Computed values

- α-cristobalite silicon dioxide (space group P41212, #92), (001) surface, 10.6 Å thick film: SCAN+rVV10 (remark: doubtful: it includes the strain energy of another functional's geometry) surface energy 2.23 J/m2; vs experimental value: SiO2 (amorphous): mean surface energy = 0.259 J/m² (296 K, surface in air, HF solution calorimetry)
- PtPd3Cu3 (space group R-3, #148), (0001) surface, 8.7 Å thick film: SevenNet-l3i5 (machine-learned potential) surface energy 1.20 J/m2
- tin monoselenide (space group I4/m, #87), (100) surface, 11.4 Å thick film: HSE surface energy 0.04 J/m2
- Hf2TiRh3 (space group P4/mmm, #123), (101) surface, 8.8 Å thick film: r²SCAN surface energy 2.21 J/m2
- Pd3Ag8 (space group C2/m, #12), (100) surface, 8.6 Å thick film: PET-OMat-S (machine-learned potential) surface energy 1.04 J/m2
- Rb4Hg2O (space group C2/m, #12), (110) surface, 4.1 Å thick film: GGA-PBEsol surface energy 0.21 J/m2
- ordered Hg0.5Zn0.5O (space group R-3m, #166), (11-20) surface, 4.8 Å thick film: GGA-PBEsol surface energy 0.50 J/m2
- Mg3Ir2RhGa3 (space group P-62m, #189), (10-10) surface, 12.6 Å thick film: r²SCAN surface energy 1.66 J/m2
- Sc4Zr5 (space group I4/mmm), (110) surface, 6.7 Å film: DFT-LDA (remark: doubtful: it includes the strain energy of another functional's geometry) surface energy 1.38 J/m2
- HfTiTa2Ge2 (space group I4mm, #107), (100) surface, 5.7 Å thick film: r2SCAN+SOC (remark: doubtful: it includes the strain energy of another functional's geometry) surface energy 2.40 J/m2
- Y2IrSi2 (space group P4/mbm, #127), (100) surface, 9.7 Å thick film: HISS+SOC (remark: doubtful: it includes the strain energy of another functional's geometry) surface energy 1.75 J/m2
- Ba3Pd7In2 (space group C2/m, #12), (100) surface, 4.7 Å thick film: AM05 (remark: doubtful: it includes the strain energy of another functional's geometry) surface energy 0.90 J/m2
- SrZnCl4 (space group I41/a, #88), (001) surface, 10.7 Å thick film: GGA-PBEsol surface energy 0.21 J/m2
- Co5Pd3 (space group P3m1, #156), (11-20) surface, 3.9 Å thick film: HSE (remark: doubtful: it includes the strain energy of another functional's geometry) surface energy 1.61 J/m2
- LaPdSi (space group P63/mmc, #194), (11-20) surface, 8.4 Å thick film: HSE12s (remark: doubtful: it includes the strain energy of another functional's geometry) surface energy 1.36 J/m2
- Ru3Co (space group P63/mmc), (0001) surface, 8.3 Å film: r²SCAN surface energy 2.73 J/m2